PBEsol predicts that CoCr2Te4(110) surface (space group C2/m, #12) (film thickness 11.2 Å) has a work function of 4.64 eV. MS1 predicts that a (100) film of PdAg3 (~12 Å slab cut parallel to {0001} of the hexagonal parent structure, with Au occupying the outermost Ag sites) has a work function of 5.09 eV. HISS predicts that V5Mo3(110) surface (space group P4/mmm, #123) (film thickness 4.3 Å) has a work function of 4.58 eV. HSE06 gives HfZrSn(10-10) surface (space group P-62m, #189) (film thickness 6.7 Å) a work function of 3.93 eV. LDA predicts that Sc2InN(10-10) surface (space group P63/mmc, #194) (film thickness 5.6 Å) has a work function of 3.45 eV. HSE06 gives the (11-20) surface of RuNi2Cu (space group R3m) (6.4 Å film) a work function of 4.17 eV. PBEsol gives a neutral missing bromine atom (v_Br) in a sheet of AgBrCl (36-atom host supercell) a work function of 6.43 eV. PBEsol predicts that Ta3Mo2Rh(010) surface (space group Cmmm, #65) (film thickness 6.7 Å) has a work function of 4.77 eV. rVV10 gives a (0001) film of MgGa2 (about 10 Å thick) a work function of 4.49 eV. HSE06 predicts that MnCoB2(010) surface (space group Pmc21, #26) (film thickness 7.9 Å) (remark: doubtful: the cells may be in different spin or electronic states, so their differences needn't come from the stated change) has a work function of 4.10 eV. r²SCAN+rVV10 predicts that RhNiP(10-10) surface (space group P-62m, #189) (film thickness 5.1 Å) has a work function of 4.97 eV. r2SCAN predicts that Ir3B2(010) surface (space group Fdd2, #43) (film thickness 6.0 Å) has a work function of 5.19 eV. HSE06 predicts that the (001) surface of Pd2Au2Ag3 (space group C2/m) (12.5 Å film) has a work function of 4.26 eV. HSE12s predicts that PdAu2Sn6(100) surface (space group C2/m, #12) (film thickness 15.1 Å) has a work function of 4.40 eV. SCAN+rVV10 predicts that VSn(10-10) surface (space group P6/mmm, #191) (film thickness 12.5 Å) has a work function of 4.27 eV. HSE06 predicts that LuZnSn2(100) surface (space group P4/nmm, #129) (film thickness 8.5 Å) has a work function of 3.98 eV.